Calculated properties

Task: estimate the DFT-PBEsol result for Mg3ZnSi4As8 in P1.
Answer: volumetric mass density 3.841 g/cm^3, mean nearest-neighbour distance 2.403 Å, cell parameter a 6.567 Å, b lattice parameter 6.828 Å, unit-cell parameter c 8.196 Å and mean distance between the arsenic site and the 2 closest atoms 2.364 Å

Q: What does DFT-PBE give for Mn in Im-3m (remark: not the ground state)?
A: The volumetric mass density is 8.343 g/cm^3, the mean nearest-neighbour distance is 2.422 Å, the cell parameter a is 2.796 Å and the mean distance between the manganese site and the 8 closest atoms is 2.422 Å.
When Mn (α, I-43m) is measured, the density is 7.5 g/cm³ (293 K).